DFT results

F-adsorbed ZrN(100) (θ = 9.5 F/nm², initially adsorbate-free surface), lateral cell area of 0.84 nm²; r2SCAN+rVV10 (remark: a rebuilt layer, which a real surface needn't reach; its electronic state is in doubt); ⟨q_Bader⟩ before modification, lifted surface Zr bonded to 5 added F 1.99 e; mean Bader charge after the modification, lifted surface Zr bonded to 5 F of the added atoms 2.80 e
Ru(101̄0) slab, initially bare, with F surface coverage of 17.4 atoms per square nanometre, lateral cell area of 0.92 nm²; r2SCAN+rVV10 (remark: a rebuilt layer, which a real surface needn't reach; its electronic state is in doubt; r2SCAN+rVV10's magnetism here may be an artefact); mean net atomic charge (Bader) before modification, surface Ru that gains 1 added F neighbours -0.04 e; post-modification mean Bader charge of surface Ru bound to 1 added F 0.32 e; pre-modification average Ru–Ru back-bond distance (bonds that remain unbroken) at surface Ru sites that bind 1 added F 2.641 angstrom; mean bond distance from surface Ru carrying 1 added F to its back-bonded Ru neighbors, intact bonds, after modification 2.642 angstrom
Ge(100)-(2×1), with one H on each dimer atom, after adsorbing 2.3 HCl per nm², 1.28 nm² cell; r2SCAN+rVV10 (remark: a rebuilt layer, which a real surface needn't reach); mean net atomic charge (Bader) before modification, surface Ge that gains 1 added Cl neighbours 0.31 e; post-modification mean Bader charge of surface Ge bound to 1 added Cl 0.46 e; pre-modification average Ge–Ge back-bond distance (bonds that remain unbroken) at surface Ge sites that bind 1 added Cl 2.454 angstrom; mean bond distance from surface Ge carrying 1 added Cl to its back-bonded Ge neighbors, intact bonds, after modification 2.439 angstrom
rearranged form of fluorinated α-Al2O3(1-102), with terminal F and bridging F, after replacing 4.9 O per nm² by 2 F each, lateral cell area of 1.22 nm²; r2SCAN+rVV10 (remark: a rebuilt layer, which a real surface needn't reach); ⟨q_Bader⟩ before modification, lifted surface Al bonded to 3 added F 2.62 e; mean Bader charge after the modification, lifted surface Al bonded to 3 F of the added atoms 2.65 e; mean length of the intact back bonds to F before the modification (lifted surface Al bonded to 3 F of the added atoms) 1.814 Å; mean length of the intact back bonds to F after the modification (lifted surface Al bonded to 3 F of the added atoms) 1.892 Å
pristine GaN(101̄0) after adsorption of 9.1 HBr/nm², lateral cell area of 0.99 nm²; r2SCAN+rVV10 (remark: a rebuilt layer, which a real surface needn't reach); ⟨q_Bader⟩ before modification, lifted surface N bonded to 3 added H -1.59 e; mean Bader charge after the modification, lifted surface N bonded to 3 H of the added atoms -1.10 e
C54-type TiSi₂(001), clean and reconstructed, after F adsorption at 7.7 nm⁻², lateral cell area of 1.57 nm²; r2SCAN+rVV10 (remark: a rebuilt layer, which a real surface needn't reach); ⟨q_Bader⟩ before modification, lifted surface Si bonded to 5 added F -0.63 e; mean Bader charge after the modification, lifted surface Si bonded to 5 F of the added atoms 3.40 e
Ir(100) slab, initially bare, with O surface coverage of 13.6 atoms per square nanometre, lateral cell area of 1.18 nm²; r2SCAN+rVV10; mean net atomic charge (Bader) before modification, surface Ir that gains 2 added O neighbours -0.06 e; post-modification mean Bader charge of surface Ir bound to 2 added O 0.71 e; pre-modification average Ir–Ir back-bond distance (bonds that remain unbroken) at surface Ir sites that bind 2 added O 2.673 angstrom; mean bond distance from surface Ir carrying 2 added O to its back-bonded Ir neighbors, intact bonds, after modification 2.717 angstrom
0.8 nm⁻² HF adsorbed on β-Si₃N₄(101̄0) with 4.5 nm⁻² NH₂ and 4.5 nm⁻² NH, lateral cell area of 1.32 nm²; r2SCAN+rVV10; mean net atomic charge (Bader) before modification, surface N that gains 1 added H neighbours -1.57 e; post-modification mean Bader charge of surface N bound to 1 added H -1.12 e
(001)-oriented anatase-phase TiO₂ with HBr adsorbed on its previously bare surface at an areal density of 0.8 nm⁻², lateral cell area of 1.28 nm²; r2SCAN+rVV10 (remark: a rebuilt layer, which a real surface needn't reach; the starting surface has a lower form); mean net atomic charge (Bader) before modification, surface Ti that gains 1 added Br neighbours 2.29 e; post-modification mean Bader charge of surface Ti bound to 1 added Br 2.23 e; mean Ti–O back-bond length before modification, for back bonds that stay intact, surface Ti bonded to 1 of the added Br 1.945 angstrom; average length of the unbroken Ti–O back bonds after surface modification, for surface Ti atoms with 1 added Br attached 1.855 angstrom
initially bare (110)-oriented rutile GeO₂ after a surface uptake of 3.7 × 10¹⁴ HBr/cm², lateral cell area of 1.07 nm²; r2SCAN+rVV10 (remark: sensitive to the slab's thickness); mean net atomic charge (Bader) before modification, surface O that gains 1 added H neighbours -1.23 e; post-modification mean Bader charge of surface O bound to 1 added H -1.25 e; mean O–Ge back-bond length before modification, for back bonds that stay intact, surface O bonded to 1 of the added H 1.787 angstrom; average length of the unbroken O–Ge back bonds after surface modification, for surface O atoms with 1 added H attached 1.918 angstrom
4H-SiC(112̄0), clean before adsorbing 14.9 S nm⁻², lateral cell area of 1.07 nm²; r2SCAN+rVV10 (remark: a rebuilt layer, which a real surface needn't reach); ⟨q_Bader⟩ before modification, lifted surface Si bonded to 4 added S 2.76 e; mean Bader charge after the modification, lifted surface Si bonded to 4 S of the added atoms 2.65 e
O-adsorbed GaAs(110) (θ = 4.4 O/nm², initially adsorbate-free surface), lateral cell area of 1.35 nm²; r2SCAN+rVV10 (remark: a rebuilt layer, which a real surface needn't reach); mean net atomic charge (Bader) before modification, surface Ga that gains 1 added O neighbours 0.73 e; post-modification mean Bader charge of surface Ga bound to 1 added O 1.08 e; mean Ga–As back-bond length before modification, for back bonds that stay intact, surface Ga bonded to 1 of the added O 2.460 angstrom; average length of the unbroken Ga–As back bonds after surface modification, for surface Ga atoms with 1 added O attached 2.462 angstrom
amorphous Si₂N₂O with NH₂ (1.7 nm⁻²), OH (3.4 nm⁻²) and NH (3.4 nm⁻²), after adsorption of HCl at 6.8 nm⁻², lateral cell area of 1.18 nm²; r2SCAN+rVV10 (remark: a rebuilt layer, which a real surface needn't reach; one patch of a glass that a learned potential made; the starting surface has a lower form); ⟨q_Bader⟩ before modification, lifted surface N bonded to 2 added H -1.59 e; mean Bader charge after the modification, lifted surface N bonded to 2 H of the added atoms -1.12 e
clean Si₀.₅Ge₀.₅(100)-p(2×2) with asymmetric dimers after uptake of 4.9 H/nm², lateral cell area of 1.23 nm²; r2SCAN+rVV10 (remark: one random arrangement of the alloy); mean net atomic charge (Bader) before modification, surface Ge that gains 1 added H neighbours 0.01 e; post-modification mean Bader charge of surface Ge bound to 1 added H 0.12 e; mean length of the intact back bonds to Ge, Si before the modification (surface Ge bonded to 1 H of the added atoms) 2.481 Å; mean length of the intact back bonds to Ge, Si after the modification (surface Ge bonded to 1 H of the added atoms) 2.427 Å
initially bare Cu2O(111), after adsorbing 4.8 HBr per nm², 1.24 nm² cell; r2SCAN+rVV10 (remark: a rebuilt layer, which a real surface needn't reach); mean net atomic charge (Bader) before modification, surface O that gains 1 added H neighbours -1.08 e; post-modification mean Bader charge of surface O bound to 1 added H -1.21 e; mean O–Cu back-bond length before modification, for back bonds that stay intact, surface O bonded to 1 of the added H 1.800 angstrom; average length of the unbroken O–Cu back bonds after surface modification, for surface O atoms with 1 added H attached 1.861 angstrom
initially bare hexagonal La2O3(0001), after replacing 5.8 O per nm² by 2 Cl each, 1.20 nm² cell; r2SCAN+rVV10 (remark: a rebuilt layer, which a real surface needn't reach); mean net atomic charge (Bader) before modification, surface La that gains 2 added Cl neighbours 2.08 e; post-modification mean Bader charge of surface La bound to 2 added Cl 2.07 e; mean La–O back-bond length before modification, for back bonds that stay intact, surface La bonded to 2 of the added Cl 2.424 angstrom; average length of the unbroken La–O back bonds after surface modification, for surface La atoms with 2 added Cl attached 2.346 angstrom